monoclinic GaIn5P6 (Cm, no. 8), V_P^{0} center (site 4 of 6), 36 atoms per supercell
functional: PBEsol
remark: doubtful: it relaxed to a cell whose proportions differ from the given one's by over 8%
theoretical widest band gap in the vicinity of the Fermi level: 0.613 eV
theoretical energy separation between the highest filled and lowest empty states: 0.000 eV

hexagonal Co7Ge2Si2 (P-6m2, no. 187), Ge_i^{0} center, 33 atoms per supercell
functional: r2SCAN
electronic density of states near the Fermi level (within about 0.4 eV): 0.611 states/eV per atom
spin polarization ratio near the Fermi energy: -31.22 %
largest single-site spin moment (m_max): 1.590 μ_B

Zn4AgLa5, (110) thin film, thickness ≈ 8 Å
functional: PBEsol
electronic density of states near the Fermi level (within about 0.2 eV): 0.996 states/eV per atom

MgBaS2, (001) thin film, thickness: approx. 9 Å, indexing: ordered cell, substitution: Ca for outermost Ba
functional: PBEsol
mean nearest-neighbour distance: 2.569 Å
thickness excluding van der Waals radii: 6.489 Å
dNN between a substituted site and the rest of the film: 2.988 Å

(100)-oriented tetragonal NiCaCN surface (P4/nmm, no. 129), 6.8 Å thick layer
functional: HSE06
remark: doubtful: the average over energy may be far from the value at the Fermi level itself, and can even change the other way
electronic density of states near the Fermi level (within about 0.2 eV): 0.285 states/eV per atom

FeRu2B3 (R32)
functional: SCAN+rVV10
formation energy per atom: -0.22 eV per atom

trigonal Nb4Pb2SrBa2O15 (P3m1, no. 156)
functional: HSE06
D_calc: 6.970 g/cc
mean nearest-neighbour distance: 2.055 Å
length of lattice vector a: 5.725 Å
unit cell dimension c: 11.65 Å
mean Ba–neighbor distance (12 nearest neighbors): 2.892 Å
mean Sr–neighbor distance (12 nearest neighbors): 2.813 Å

trigonal MnBaS2O8 (P321, no. 150), V_O^{0} center (4-fold site), 36 atoms per supercell
functional: PBEsol+DMFT
largest lasting magnetic moment of any d shell in the paramagnetic regime: 4.861 μ_B
largest instantaneous d-shell magnetic moment: 4.875 μ_B